Calculated properties

DFT (r2SCAN) predicts that ordered PbSe0.25Te0.5S0.25 in Cmmm (remark: doubtful: the cell and its end members may not have kept one structure) has a ΔE_mix vs. Cmmm Pb4SeTe3 and Cmmm Pb4SeS3 of 51.19 meV/atom.